Computed values

Crystal, Symmetry, Case, Functional, Remark, Result, lab value
MgRuB, "Fddd, orthorhombic", -, "PBEsol, at 300 K with vibrations", -, vibrationally corrected PBEsol equilibrium volume at 300 K 13.03 Å^3/atom, -
kotoite (Mg3(BO3)2), -, -, DFT (r2SCAN), -, theoretical density 3.10 g/cm³; energy above the convex hull of competing phases -11 meV atom⁻¹; E_coh per atom 6.03 eV/atom, "density = 3.1 g/cm³ (kotoite, natural mineral)"
Mg3NiPt2Sn3, "P3m1, trigonal", -, "r2SCAN, for the best-conducting or the mean polarisation", above a zero of ε1 at 2.91 eV that is too damped to count, lowest plasmon energy ħω_p (highest-conductivity or averaged polarization) 14.91 eV, -
zircon-type ThGeO4, -, -, DFT (r2SCAN), -, electronic dielectric constant 3.73; min. optical phonon freq. 107 1/cm; top of the phonon spectrum at Γ with the LO–TO correction applied 832 1/cm; spectral width with ε′ < 0 between 770 and 1250 cm⁻¹ 44 1/cm, -
Y2Re2I, "R-3m, rhombohedral", -, r2SCAN+rVV10, -, "current spin polarization (I_maj − I_min)/(I_maj + I_min) 0.0 %; root-mean-square band velocity at EF 4.03 10⁵ m/s; ωp,min over all directions 0.72 eV; ρλ figure of merit 41.4 10⁻¹⁶ Ω m²; minimum ρλ over the transport axes 29.3 10⁻¹⁶ Ω m²; product of bulk resistivity and mean free path along the least favourable axis 238.7 10⁻¹⁶ Ω m²", -
BaPdPb, "P213, cubic", -, r2SCAN+rVV10, -, average volume per atom 31.5 Å^3/atom, -
YbCoSi3, "I4mm, tetragonal", -, "phonons alone in r2SCAN, at 300 K", -, electron MFP at 300 K from r²SCAN 9.7 nm, -
PdTeS, "Pca21, orthorhombic", -, DFT (r2SCAN), -, average volume per atom 24.1 Å^3/atom, -
NaPb2SbTe4, "C2/m, monoclinic", -, DFT (r2SCAN), -, electronic dielectric constant 22.00, -
La3Te4Br, "Pnma, orthorhombic", -, DFT (r2SCAN), -, magnetic moment 0.00 μ_B/atom, -
CeHg3Se2F6, "P321, trigonal", -, r2SCAN+D4, -, average volume per atom 17.8 Å^3/atom, -
TlF, Cmcm, -, DFT (r2SCAN), -, electronic dielectric constant 4.06, -
BaLaSi4, "I-4m2, tetragonal", -, DFT (LDA), -, magnetic moment 0.00 μ_B/atom, -
calcite-type BaCO3, -, -, hybrid DFT (HSE06), -, computed minimum direct band gap 6.08 eV, -
BaIn2Se, "P4/mmm, tetragonal", -, r2SCAN+rVV10, -, solar-weighted absorptance of a planar surface 33 %; plasmonic figure of merit −ε′/ε″ at 633 nm 0.97; reflectance (633 nm) 71 %; luminous transmittance in daylight (10 nm film) 49 %; reflectance difference between polarizations at 633 nm 28 points, -
La2ReO5, "I4/m, tetragonal", -, Boltzmann equation in r2SCAN, -, "average κL at 300 K (BTE, r2SCAN) 6.11 W/mK", -
Ba3SnSe3S, R3m, -, DFT (r2SCAN), -, maximum eigenvalue of the hole effective-mass tensor 0.40 m₀; hole density-of-states effective mass 0.33 m₀; separation ΔE between the top valence band and the next lower band at the hole band edge 1.95 eV; minimum VB1–VB2 splitting over states near the VBM 1.81 eV, -
RhAs2, "P21/c, monoclinic", -, hybrid DFT (HSE06), -, computed band gap 0.73 eV, "optical gap = 1.15 eV (300 K, direct)"
BaScO2F, "P4/mmm, tetragonal", -, DFT (r2SCAN), -, E_form -3.71 eV/atom, -
Li2Rh3B2, Pbam, -, r2SCAN+rVV10, -, E_form -0.51 eV/atom, -
ScSI, "Pmmn, orthorhombic", start: r²SCAN, GW (G0W0@r2SCAN), -, computed band gap 3.46 eV, -
PbTiSiO5, "C2/c, monoclinic", -, DFT (r2SCAN), -, computed minimum direct band gap 2.35 eV, -
LaMgSiB3, "P4/mmm, tetragonal", -, "phonons alone in r2SCAN, at 300 K", -, electron MFP at 300 K from r²SCAN 21.5 nm, -
Al3BC3, P63/mmc, -, r2SCAN+rVV10, -, maximum eigenvalue of the hole effective-mass tensor 1.72 m₀; separation ΔE between the top valence band and the next lower band at the hole band edge 0.00 eV; closest approach in energy of the next band to the lowest conduction band in the vicinity of the CBM 0.23 eV; minimum VB1–VB2 splitting over states near the VBM 0.00 eV; limited electron density-of-states effective mass 1.41 m₀, -
ScZr2S4, P2/m, -, DFT (r2SCAN), -, average volume per atom 19.7 Å^3/atom, -
Cu4ZrTe4, "P-43m, cubic", -, hybrid DFT (HSE06), -, computed minimum direct band gap 2.26 eV, -
CaFe2Si2, "I4/mmm, tetragonal", -, DFT (r2SCAN), the magnetic order is undecided, magnitude of the spin polarization at the Fermi level 58 %, -
Sb7As5O18, "Pc, monoclinic", -, "r2SCAN, on the structure from HSE06+D3, of the electrons alone, at long wavelengths", -, n_r2SCAN 2.106; r2SCAN birefringence 0.211, -
ZrSn2O6, "P42/mnm, tetragonal", -, hybrid DFT (HSE06), -, computed band gap 4.26 eV, -
Li5Rh2AlSi2, "R3m, rhombohedral", -, DFT (r2SCAN), -, average volume per atom 13.2 Å^3/atom, -
CaGeO3, "R-3c, rhombohedral", -, DD-r2SCANH with spin-orbit coupling, -, energy by which the lowest direct gap exceeds the band gap with the DD-r2SCANH functional 0.13 eV, -
Ca2As, I4/mmm, -, HSE06 with spin-orbit coupling, -, "HSE06 band gap including spin–orbit coupling 0.41 eV; E_inv (HSE06, negative for inverted bands) 0.43 eV; topological bandgap Eg,topo (HSE06) 0.00 eV", -